Calculated properties

Compound	Space group	System	expt.	Functional	Remark	Result
V3Al	Pm-3n	Ru substituting for Al, 1 in 8	-	SevenNet-l3i5 (machine-learned potential)	-	ΔE_sub -0.8 eV
Pt4 S1 Se5 Te2	P1	neutral platinum vacancy (site 1 of 4), 24-atom cell	-	r2SCAN+rVV10	-	density of states within about 0.4 eV of the Fermi energy 0.280 states/eV per atom
Mo1 Nb1 S2 Se2	Imm2	iodine on the sulfur site (next to 3 Nb), 25% I	-	DFT (r2SCAN)	-	density of states within about 0.4 eV of the Fermi energy 0.277 states/eV per atom
open-framework Si (Si24)	-	substitutional tungsten dopant (site 2 of 3), 1 in 36	-	DFT (r2SCAN)	-	ΔE_sub 3.7 eV
thortveitite-type Mn₂As₂O₇	-	-	-	DFT (r2SCAN)	not the ground state; doubtful: the result may have an error that comes from the set-up or the analysis	highest spin magnetic moment among all atomic sites 4.386 μB
YSc6InN8	C2/m	neutral N vacancy (next to 5 Sc and 1 Y), 32-atom cell	-	DFT (r2SCAN)	-	average displacement of first-nearest-neighbor atoms away from the defect site 0.093 Å; max. displacement of host atoms 0.115 Å
Br5 Cl1 Cs2 Ir1	I4mm	neutral chlorine-on-bromine antisite defect (site 2 of 2), 36-atom cell	-	DFT (r2SCAN)	-	spin polarization ratio near the Fermi energy -49.59 %; total spin magnetic moment of the cell 4 μB; highest spin magnetic moment among all atomic sites 0.591 μB
MnFeAs	P-62m	(10-10) surface, 5.4 Å film	-	hybrid DFT (HSE06)	-	calculated band gap 0.0 eV
LaH2Cl	R-3m	sheet, 2 layers	-	r2SCAN+D4	-	electron affinity 3.9 eV
Co1 Ir3 Ru1	C2/m	(001) slab, 10.1 Å film	-	DFT (PBEsol)	-	E_surf 3.2 J/m^2
Sc3Ni7B2	C2/m	-	-	DFT (PBEsol)	-	unit-cell parameter a 8.426 Å; length of lattice vector b 4.862 Å; c-axis length 7.438 Å
Co3 Rh1	P6₃/mmc	(0001) slab, 8.1 Å film	-	hybrid DFT (HSE06)	doubtful: the cells may be in different spin or electronic states, so their differences needn't come from the stated change	magnetic moment per atom 1.7 Bohr magnetons per atom
Ca1 Mg1 N3 Ta1	P2₁/m	-	-	DFT (PBEsol)	-	volume per atom 12 Å^3/atom
tetragonal Mg₂CoH₅	-	-	a = 4.463, c = 6.593 Å (Mg2CoH5 type)	DFT (r2SCAN)	-	unit-cell parameter a 4.406 Å; c-axis length 6.520 Å
SrMg4Pd2	P42/mnm	Ni substituting for Pd, 1 in 8	-	DFT-LDA	-	density of states within about 0.4 eV of the Fermi energy 0.433 states/eV per atom
Ga1 In2 S1 Se2	P3m1	-	-	r2SCAN+D3(BJ)	-	calculated largest Eg near the Fermi energy 0.971 eV; calculated HOMO-LUMO gap 0.971 eV